According to hybrid DFT (HSE06), ordered Ge$_{0.2}$Si$_{0.8}$ (I-4m2) (P = 1 GPa) (remark: without LO-TO splitting) has a highest phonon wavenumber at q = 0 (without LO–TO splitting) of 516 cm^-1.

According to WC, RaSrSTe (R3m) has a harmonic average of the effective mass of holes over crystal directions of 0.459 m0.

At the hybrid DFT (HSE06) level, Pb3SeTe2 (Immm) shows a formation energy from the elements of -0.50 eV/atom.

At the hybrid DFT (HSE06) level, Ta3B4 (Immm) shows a theoretical E$_{g}$ of 0.00 eV.